We ran HSE06 on a Si vacancy near the interface of HfO2/SiO2 on Si (110) (0.8 Å into the Si from interface 1, the upper (110) face of Si against SiO2, at a site bonded to 1 O + 3 Si) (remark: one site in one model; one charge is only metastable; includes a wider rearrangement of the stack; the carrier is trapped on other atoms nearby; this method missed its lab check) and found that its vertical level above valence band of Si (charge -1 to 0) is 1.12 eV, its relaxation energy after the vertical transition (charge -1 to 0) is 0.20 eV and its mass-weighted displacement ΔQ between the charge states (0/-1) is 2.5 amu^½ Å. When an O atom (bonded to 3 In; to 4 In without the defect; 2.84 Å from the defect) at an O vacancy (charge +2; the missing O was bonded to 2 In and 1 Ga; nearest metals Ga at 2.2 Å, In at 2.3 Å, In at 2.4 Å, Zn at 3.0 Å and In at 3.0 Å) in amorphous InGaZnO_x (In/Ga/Zn molar ratio 4/1/1) is calculated with LAK on r2SCAN geometries (remark: such values missed their lab check; a learned potential made the glass; includes a lasting rearrangement of the glass), the quadrupole coupling C_Q of ¹⁷O is 5.35 MHz.